Formula; Case; Method; Remark; Result
W(CO)6 adsorbed on hydroxylated m-ZrO2(-111), 4.5 bridging OH nm⁻²; molecular adsorbate, areal density 0.75 nm⁻²; rev-vdW-DF2//r²SCAN+rVV10; not checked against measurements; adsorption energy (negative if bound) -0.52 eV
SiH2Cl2 adsorbed on Co/Si-terminated CoSi(100) precovered with 8.5 Cl per nm²; 1.17 nm² cell; r²SCAN+rVV10//rev-vdW-DF2; "the same calculation in rev-vdW-DF2 missed its lab check on clean surfaces; the surface itself rearranges; it may split as it lands; the slab's lower magnetic state isn't used"; adsorption energy (negative if bound) -0.33 eV
Si2Cl6 adsorbed on fluorinated monoclinic HfO2(-111), with 18.3 F per nm²; coverage 0.76 per nm², intact; HSE06-D3//r²SCAN+rVV10; "not checked against measurements; the surface is metastable, as it has a lower form"; adsorption energy (negative if bound) -0.73 eV
hexafluorobutadiene adsorbed on β-Si3N4(0001) with 6.0 OH and 6.0 NH per nm²; molecular adsorbate, areal density 0.67 nm⁻²; RPBE-D3//r²SCAN+rVV10; "not checked against measurements; the surface is metastable, as it has a lower form"; adsorption energy (negative if bound) -0.35 eV
BCl3 adsorbed on hydroxylated α-Al2O3(0001), with 15.3 bridging OH per nm²; coverage 0.73 per nm², intact; rev-vdW-DF2//r²SCAN+rVV10; "not checked against measurements; a bond of the surface opens"; adsorption energy (negative if bound) -1.41 eV
EtSH adsorbed on amorphous SiO2 with 4.1 Si-CH3 per nm²; molecular adsorbate, areal density 0.69 nm⁻²; RPA+rSE@PBEsol//r²SCAN+rVV10; "not checked against measurements; one small patch, and a learned potential made the glass"; adsorption energy (negative if bound) -0.49 eV
Hf(MeCp)2Me(OMe) adsorbed on Ru(0001), with a quarter layer of O in hcp hollows (2×2); molecular adsorbate, areal density 0.57 nm⁻²; r²SCAN+rVV10; "not checked against measurements; at best metastable, as a reacted form is lower in r2SCAN+rVV10"; adsorption energy (negative if bound) -1.99 eV
SiF3CH3 adsorbed on W(110); -; optB88-vdW//rev-vdW-DF2; the same calculation in rev-vdW-DF2 missed its lab check; "adsorption energy (negative if bound) -0.39 eV; formation energy (against CH4(g), SiH4(g), HF(g) and H2(g)) -4.41 eV"
(CH3)3CNH2 adsorbate on an ε-TaN(10-11) slab with N termination; -; r²SCAN+rVV10//rev-vdW-DF2; the same calculation in rev-vdW-DF2 missed its lab check; "adsorption energy (negative if bound) -2.16 eV; formation energy (against CH4(g), NH3(g) and H2(g)) 0.77 eV"
chd adsorbed on Mo(110) precovered with 10.7 H per nm²; 1.12 nm² cell, chd: 1,3-cyclohexadiene; optB88-vdW//rev-vdW-DF2; the same calculation in rev-vdW-DF2 missed its lab check on clean surfaces; "adsorption energy (negative if bound) -2.12 eV; change in adsorption energy from the clean surface (positive if weaker) 0.33 eV"
Si(OEt)4 adsorbed on bare TiN(100); molecular adsorbate, areal density 0.86 nm⁻²; r²SCAN+rVV10; this method missed its lab check; adsorption energy (negative if bound) -2.10 eV
CO2 adsorbed on Al/Ni-terminated NiAl(110); -; r²SCAN+rVV10//rev-vdW-DF2; the same calculation in rev-vdW-DF2 missed its lab check; "adsorption energy (negative if bound) -0.89 eV; formation energy (against H2O(g), CH4(g) and H2(g)) 1.44 eV"
NMe3 adsorbed on Si(100)-(2×1), with one H on each dimer atom; molecular adsorbate, areal density 0.85 nm⁻²; r²SCAN+rVV10; not checked against measurements; adsorption energy (negative if bound) -0.27 eV
CH3CCH adsorbed on the Cu (111) facet; -; optB88-vdW//rev-vdW-DF2; the same calculation in rev-vdW-DF2 missed its lab check; "adsorption energy (negative if bound) -1.25 eV; formation energy (against CH4(g) and H2(g)) 3.52 eV"
tBuNH2 adsorbed on bare RuAl(110); molecular adsorbate, areal density 1.00 nm⁻²; rev-vdW-DF2; the same calculation in r2SCAN+rVV10 missed its lab check; adsorption energy (negative if bound) -1.33 eV
Al(CH3)3 adsorbed on Al/Co-terminated CoAl(110); -; optB88-vdW//rev-vdW-DF2; "the same calculation in rev-vdW-DF2 missed its lab check; some starts fell apart, so it may be short-lived"; "adsorption energy (negative if bound) -1.21 eV; formation energy (against Al(s), CH4(g) and H2(g)) 0.61 eV"
SiMe2(NMe2)2 adsorbed on hydroxylated wurtzite ZnO(10-10), with 3.0 terminal OH, 3.0 bridging OH and 3.0 H2O per nm²; molecular adsorbate, areal density 0.75 nm⁻²; r²SCAN+rVV10; not checked against measurements; adsorption energy (negative if bound) -0.86 eV
atomic Br adsorbed on hydroxylated anatase TiO2(001), with 4.7 terminal OH per nm²; surface coverage 0.78 /nm²; r²SCAN+rVV10; "not checked against measurements; the real surface's reconstruction is left out"; "adsorption energy (negative if bound) -0.57 eV; adsorption energy (against half a free Br2 molecule) 0.60 eV"
SiH4 on an initially clean (100) surface of TaC; molecular adsorbate, areal density 0.78 nm⁻²; vdW-DF2; the same calculation in r2SCAN+rVV10 missed its lab check; adsorption energy (negative if bound) -0.18 eV
O3 on a Ge(100)-(2×1) slab whose dimer atoms each carry one Cl; molecular adsorbate, areal density 0.78 nm⁻²; RPBE-D3//r²SCAN+rVV10; "not checked against measurements; distant slab atoms move, so it may depend on the cell's size; at best metastable, as a reacted form is lower in r2SCAN+rVV10; a bond of the surface opens"; adsorption energy (negative if bound) -1.03 eV